r2SCAN+rVV10 predicts that Li₂NdCuOSeS (space group Pmmn, #59) has a density of 5.09 g/cm³ and an energy above competing phases of 13 meV/atom.
r2SCAN+rVV10 predicts that Mg5Bi2Te2 (space group P-4m2) has a density of 4.59 g/cm³, an energy above competing phases of 7 meV/atom and a cohesive energy of 2.75 eV/atom.
rev-vdW-DF2 predicts that AgBr (space group P63/mmc) has a density of 5.46 g/cm³. Experimentally, AgBr (bromyrite, Fm-3m) has a density of 6.473 g/cm³ (298 K).
DFT-r2SCAN predicts that CdPdIn₂Te₄ (space group I4̄2m, #121) has a density of 5.91 g/cm³, an energy above competing phases of 105 meV/atom, a cohesive energy of 2.78 eV/atom and a states at Fermi level of 0.02 per eV per atom.